PBEsol predicts that ordered Ta$_{1.5}$Nb$_{1.5}$S$_{4}$ in Pm, no. 6 has a mean atomic volume of 18.7 Å^3/atom.